Calculated properties

compound & symmetry & functional & small-sphere absorption in water over the 400–700 nm range [μm²/μm³] & small-sphere absorption in water over the 700–1350 nm range [μm²/μm³] \\
\hline
La2Pd4GaSb3 & P-4m2 & r2SCAN & 20 & 8.5 \\
SrCoNi2 & R-3m & r2SCAN & 17 & 6.1 \\
Ni3Ir & I4/mmm & r2SCAN & 10 & 2.8 \\
CaIrGaSn & Amm2 & r2SCAN & 20 & 6.3 \\
Ti2Mn2CoIrGe2 & P-4m2 & r2SCAN & 5.6 & 1.2 \\
MnSbS2 & R-3m & r2SCAN & 24 & 7.9 \\
Ti3FePd2Al3 & P-62m & r2SCAN & 12 & 4.4 \\
Zr4ZnC3 & P63/mmc & r2SCAN & 14 & 8.1 \\
VWAl & Cmcm & r2SCAN & 11 & 4.5 \\
CuNb4C2S4 & P3m1 & r2SCAN+rVV10 & 11 & 8.8 \\
Ta3NbS8 & R-3m & r2SCAN+rVV10 & 26 & 7.2 \\
EuZn2As2 & P-3m1 & r2SCAN & 6.2 & 2.4 \\
Zr2Ta2Rh & I4/mmm & r2SCAN & 14 & 4.0 \\
MnCuAu & I4mm & r2SCAN & 22 & 7.8 \\
LaGa2Bi & P4/mmm & r2SCAN+rVV10 & 14 & 2.9 \\
Hf2SnP & R3m & r2SCAN & 13 & 6.5 \\